Q: What does MACE-MPA-0 (machine-learned potential) give for CuBiS2 (Pnma) (remark: doubtful: it includes the strain energy of another functional's geometry)?
A: The E_form is -0.28 eV per atom.
Experimentally, it has a formation enthalpy of -0.3581 eV/atom (298 K, EMF).

Q: What does PBE give for tetragonal Cd2 Hg1 Se3 (I4̄m2, tetragonal)?
A: The E_form is -0.50 eV per atom.

Task: estimate the r²SCAN result for Al3B5N8 (Pmm2) (remark: doubtful: it includes the strain energy of another functional's geometry).
Answer: E_form -0.99 eV per atom

Q: What does LDA give for hexagonal Mo1 S4 V1 (P6̄m2, hexagonal) (remark: doubtful: it includes the strain energy of another functional's geometry)?
A: The E_form is -1.07 eV per atom.